Computed values

| Formula | Case | Functional | Remark | Result |
|---|---|---|---|---|
| CHCHCCHO* + O* → CHCHCCO* + OH* on Rh(100) | - | r2SCAN+rVV10//rev-vdW-DF2 | not checked against measurements | reaction energy with each species adsorbed separately 0.28 eV |
| CH3CH2CHCH2(ads) → CH3CHCHCH2(ads) + H(ads) on the Ir(100) surface | - | r2SCAN+rVV10//rev-vdW-DF2 | not checked against measurements | reaction energy with each species adsorbed separately -0.77 eV |
| reaction HfH(NH2)(Cp)* → HfH(NH2)* + (Cp)* on Hf/N-terminated HfN(100) | - | optB88-vdW//rev-vdW-DF2 | this method puts whole depositions too far uphill | reaction energy with each species adsorbed separately 0.80 eV |
| splitting of surface-bound SiH3Cl into adsorbed SiH2Cl and one hydrogen adatom on the silicon-terminated (112) face of tetragonal MoSi2 precovered with 5.6 iodine atoms per square nanometer | A = 1.24 nm² | RPBE//rev-vdW-DF2 | not checked against measurements; the surface itself rearranges; the layer rearranges into a higher form than its reference, and a lower one may exist; an adsorbed state may be short-lived; the search may have missed a lower arrangement of the layer | reaction energy with each species adsorbed separately 1.20 eV |
| 1,3-CHD* → cyclo[CH2CHCHCHCHCH]* + H* on the Pt(111) surface | chd: 1,3-cyclohexadiene | RPBE//rev-vdW-DF2 | not checked against measurements | reaction energy with each species adsorbed separately -0.14 eV |
| bare anatase TiO2(001) surface | etch step HF(g) → F (on 1 Ti) + H (on 1 O), with the surface's Ti-O parted (HF splitting its H-F bond, starting over Ti and O), cell area 1.28 nm² | rev-vdW-DF2//r2SCAN+rVV10 | not checked against measurements; the surface is metastable, as it has a lower form | energy of reaction, separated reactants to product -2.40 eV |
| densified glassy SiO2 | reaction Si-O + H2 → Si-H + H-O of one molecule with one Si-O bond, scission of a representative 1.62 Å bond, with 4 O around the attacked silicon and 2 Si subtending 137° at the leaving oxygen | PBE0-D3(BJ) on r2SCAN+rVV10 geometries | the same calculation in r2SCAN+rVV10 missed its lab check on reaction energies; the glass is a bond-switching model | reaction energy relative to the gas-phase molecule and the pristine glass (negative = exothermic) 1.97 eV |
| β-Si3N4(0001) at a coverage of 6.0 F nm⁻² plus 6.0 NH nm⁻² | ligand transfer F* + Hhfac → hfac* + HF, which hands hfac to a top Si atom (originally bonded to 3 N and 1 F), cell area 1.50 nm² | RPBE//r2SCAN+rVV10 | not checked against measurements; the product has a lower form | overall reaction energy, separated reactants to separated products 1.81 eV; ΔE_des of the gaseous product 0.15 eV |